{"formula": "defect chalcopyrite HgGa2Se4", "sg": "I-4", "xc": "DFT (PBEsol)", "directionally averaged hole effective mass (harmonic mean) [m₀]": 0.213}
{"formula": "CsCl-type LiHg", "sg": "Pm-3m", "xc": "DFT (PBE)", "ρ [g cm⁻³]": 9.296, "mean nearest-neighbour distance [angstrom]": 2.888, "a-axis length [angstrom]": 3.334, "average of the 8 shortest interatomic distances from the Li site [angstrom]": 2.888, "measured": "a = 3.287 Å (CsCl type)"}
{"formula": "CsLiCuF4", "sg": "P4/mmm", "xc": "r2SCAN meta-GGA", "mean density of states in a window of roughly ±0.2 eV centred on E_F [states/eV per atom]": 0.100, "spin polarisation near the Fermi level [%]": -100, "maximum spin magnetic moment on a single atom [Bohr magnetons]": 0.762}
{"formula": "Fe4N", "sg": "Pm-3m", "case": "+1% uniaxial strain along [001]", "xc": "DFT (PBE)", "calculated E_gap [eV]": 0.00}